Computed values

Calculations on an O atom (bonded to 1 In and 2 Ga; 3.19 Å from the defect) at an O vacancy holding one H (charge +1; as H on metal; the missing O was bonded to 1 In and 2 Ga; nearest metals Ga at 1.8 Å, In at 2.2 Å, Ga at 2.3 Å, Ga at 3.4 Å and Ga at 3.7 Å) in amorphous indium gallium oxide with an atomic In:Ga ratio of 1:5 with r2SCAN meta-GGA (remark: not checked against measurements; a learned potential made the glass; without the cell's charged background, about 0.2 eV higher per unit of positive charge; with the core hole its sign may differ) yield an O 1s binding energy shift in the initial-state approximation, relative to the O mean in the pristine film of 0.74 eV and an initial-state contribution to the O 1s binding energy shift, referenced to the same atom with no defect present of 0.39 eV.
With r2SCAN meta-GGA, we obtain for an O atom (bonded to 3 In and 1 Zn; 2.65 Å from the defect) at interstitial H (charge -1; as H on metal; nearest metals Zn at 1.7 Å, Zn at 1.8 Å, In at 3.1 Å, In at 3.4 Å and Zn at 3.7 Å) in a-InGaZnO4 at a low density of 5.24 g/cm³ (remark: not checked against measurements; a learned potential made the glass; the structure isn't a minimum in HSE06; usually not the lowest form at this charge; includes a lasting rearrangement of the glass; without the cell's charged background, about 0.2 eV higher per unit of positive charge; with the core hole its sign may differ) an O 1s binding energy shift in the initial-state approximation, relative to the O mean in the pristine film of 0.28 eV and an initial-state contribution to the O 1s binding energy shift, referenced to the same atom with no defect present of 0.05 eV.